DFT results

r2SCAN-D4//ωB97X-D3(BJ) gives the gas-phase abstraction Ni(acac)2 + OH → Ni(CH3C(O)CHC(CH2)O)(acac) + H2O (acac: acetylacetonate) (remark: the same calculation in ωB97M-V missed its lab check on transition metals' reaction enthalpies; a ground state's spin is unsure) a ΔH_rxn at 298 K of -108.9 kJ mol⁻¹. r2SCAN + T-matrix and Boltzmann transport gives Fe on Ga's site in ZnInGaO4 in R3m (ordered model, charge +1, 4 unpaired electrons, no free-carrier scattering, averaged over directions) (remark: this method missed its lab check on dopants that give free carriers; the defect's scattering is probably a little low; leaves out scattering by the defect's spin or reorientation; the change in the bonds probably reaches beyond the atoms calculated; the real, disordered material conducts heat much less well) a κph (T = 300 K, n_def = 1 × 10¹⁷ cm⁻³) of 24.8 W/(m·K), a κ_lat(300 K) at a defect concentration of 1×10¹⁸ cm⁻³ of 24.8 W/(m·K), a lattice thermal conductivity κl (300 K, 1e19 defects/cm³) of 24.7 W/(m·K), a phononic thermal conductivity at 300 K with 1 × 10²⁰ defects per cubic centimeter of 23.9 W/(m·K) and a phonon heat conductivity for 1 × 10²¹ defects per cubic centimeter at 300 K of 19.6 W/(m·K). r2SCAN-D4//ωB97X-D3(BJ) predicts that the gas-phase dissociative electron attachment e⁻ + WCp(CO)(NO) → WCp(CO) + NO⁻ (remark: not checked against measurements; the double hybrid and the other functionals disagree; a ground state's spin is unsure) has a thermodynamic threshold (T = 0 K) of 3.98 eV. binary-encounter-Bethe (BEB) theory on Hartree-Fock orbitals with an ωB97M-V threshold predicts that gaseous C2N2 (name: cyanogen) (remark: not checked against measurements) has a total electron-impact ionization cross section Q_ion(15 eV) of 0.195 Å², a total electron-impact ionization cross section Q_ion(20 eV) of 1.18 Å², a total electron-impact ionization cross section Q_ion(30 eV) of 3.01 Å², a total electron-impact ionization cross section Q_ion(50 eV) of 4.79 Å², a total electron-impact ionization cross section Q_ion(70 eV) of 5.37 Å² and a total electron-impact ionization cross section Q_ion(100 eV) of 5.47 Å². B2GP-PLYP-D3(BJ)//ωB97X-D3(BJ) gives the gas-phase dissociative electron attachment e⁻ + ZnCpMe → ZnCp⁻ + CH3 (remark: not checked against measurements) a thermodynamic threshold (T = 0 K) of 1.10 eV. PBE0-D3(BJ)//ωB97X-D3(BJ) predicts that the gas-phase dissociative electron attachment e⁻ + WOCl4(OMe2) → WOCl4⁻ + Me2O (remark: not checked against measurements) has a thermodynamic threshold (T = 0 K) of -2.92 eV. r2SCAN on r2SCAN+rVV10 geometries predicts that a surface Mo atom (bonded to 10 Mo, and to Al of the adsorbate; level with the adsorbate-free surface's top heavy atom; one of 2 alike) beside reacted AlCl3 (split into AlCl (on Mo) and 2 × Cl (on Mo)) on clean Mo(110) surface (θ = 0.89 nm⁻²) (remark: other products may be lower) has a ground-state Bader charge of Mo of -0.34 e, a final-state Bader charge of Mo, including the core-hole charge of -0.80 e and a CLS_max − CLS_min for Mo 3d5/2 over like atoms (initial state) of 0.24 eV. harmonic transition-state theory on rev-vdW-DF2 predicts that the surface reaction Ir(CH2CHCH2)3(ads) + O(ads) → Ir(CH2CHCH2)2(CH2CCH2)(ads) + OH(ads) on Ir(111) (remark: this method missed its lab check on barriers; a lower path, on which other bonds change too, may exist) has a common logarithm of the rate constant of the forward reaction in s⁻¹ per site, at 200 °C and unit coverages of 2.3, a common logarithm of the rate constant of the forward reaction in s⁻¹ per site, at 300 °C and unit coverages of 4.2, a common logarithm of the rate constant of the forward reaction in s⁻¹ per site, at 400 °C and unit coverages of 5.6 and a common logarithm of the rate constant of the back reaction in s⁻¹ per site, at 300 °C and unit coverages of -18.1. rev-vdW-DF2 gives SiHF adsorbed on Si-terminated t-MoSi2(112) a shortest Si(adsorbate)–Si(surface) bond length of 2.29 angstrom, a shortest Si–Mo bond length between adsorbate and surface of 2.55 angstrom, a F–Si bond length in the adsorbate of 1.63 angstrom and a Si–H bond length in the adsorbate of 1.50 angstrom. ωB97M-V//r2SCAN+rVV10 predicts that the reaction N-H* + Ru(EtCp)(dmpd) → N-Ru(dmpd)* + EtCpH (Ru(EtCp)(dmpd) = (2,4-dimethylpentadienyl)(ethylcyclopentadienyl)ruthenium) at a full inhibitor layer of acetic acid (bound by AcOH + NH2* → C2H3O2* + NH3; 4.3 per nm²), less one molecule per cell, on a-Si3N4 with 4.3 NH2/nm² and 4.3 NH/nm² (1.16 nm² periodic slab model) (remark: not checked against measurements; its edge-sharing tetrahedra may be unusually reactive; one patch of a glass that a learned potential made; the slab has a lower form) has a reaction energy from the separated reactants to the separated products of 1.86 eV. RPBE//r2SCAN+rVV10 predicts that the reaction O(surface) + 2 HF(g) → 2 F(surface) + H2O(g) on rearranged, initially bare monoclinic HfO2(001) surface in which 5.7 O atoms per nm² have each been replaced by 2 F (in-plane supercell area: 1.05 nm2) (remark: not checked against measurements) has a mean differential reaction energy over the range from zero to this coverage of -1.77 eV and a mean energy of reaction for raising the coverage from 2.8 per nm² to this value of -1.41 eV. HSE gives Pt migration by the interstitial mechanism in HfZrO4 in Pc (an ordered alloy, path: the lowest for long-range travel along one line, charge 0) (remark: a rival form or path lies close; not checked against measurements) a migration volume (positive if pressure raises the barrier) of 0.0 Å3, a rate of change of the diffusion barrier with equibiaxial tensile strain in the (001) plane of -98 meV/% and a strain derivative of the migration barrier for uniaxial stress along [100] (tensile strain positive) of -77 meV/%. GGA-PBEsol gives the rutile modification of TiO2 (epitaxial (100) film with 25% of the coherent strain on WO2, space group C2) (remark: not checked against measurements; its symmetry isn't settled) an ω_min of the optical phonons at Γ (24-atom cell, nonanalytic term excluded) of 10 cm⁻¹ and a highest optic-mode wavenumber at the Brillouin-zone centre (cell of 24 atoms, LO–TO splitting omitted) of 793 cm⁻¹. optB88-vdW//rev-vdW-DF2 gives the H-transfer step from adsorbed CH3C(O)2CHC(CH3)O to the Ru(10-11) surface, CH3C(O)2CHC(CH3)O* → CH3C(O)2CHC(CH2)O* + H* (remark: the same calculation in rev-vdW-DF2 missed its lab check) a reaction barrier measured from the adsorbed reactant of 0.35 eV. r2SCAN+rVV10 on rev-vdW-DF2 geometries predicts that an ordered monolayer of the silanetriol C4H12O3Si (O-H* + R-Si(OH)3 → O-Si(OH)2R* + H2O, R = butyl) on hydroxylated α-Al2O3(0001), with 15.3 bridging OH per nm² (remark: this kind of calculation missed its lab check; the silanes aren't cross-linked) has a packing density with the lower energy per molecule (3.41 vs. 5.11) of 3.41 molecules/nm². HSE06 on r2SCAN geometries gives an O atom (bonded to 1 Ga and 2 Zn; 2.32 Å from the defect) at interstitial H (charge -1; as H on metal; nearest metals In at 1.7 Å, Ga at 2.6 Å, Zn at 2.7 Å, Ga at 2.8 Å and Zn at 3.1 Å) in amorphous In-Ga-Zn oxide (In:Ga:Zn = 2:1:3) (remark: such values missed their lab check; a learned potential made the glass; usually not the lowest form at this charge; includes a lasting rearrangement of the glass) a ¹⁷O NMR quadrupolar coupling parameter C_Q of 5.57 MHz.